DFT results

With r²SCAN, we obtain for WAg (Pm-3m) a unit-cell parameter a of 3.198 angstrom, a calculated density of 14.81 g/cm^3, a mean nearest-neighbor separation of 2.769 angstrom, a distance from tungsten to the closest atom in its first coordination shell of 2.769 angstrom and a maximum distance from W to its first-shell neighbors of 2.769 angstrom.